Compound; Space group; Case; Method; Remark; Directionally averaged hole effective mass (harmonic mean) [m₀]
GaAl4P4Sb; Cm, no. 8; -3% equibiaxial strain in (001); DFT (PBE); doubtful: the gap is so narrow that the bands may be inverted; 0.314